Simulation summary

According to r2SCAN, LaTiO3 [I4/mcm] has a N(E) within ~0.4 eV of EF of 0.450 states/eV per atom.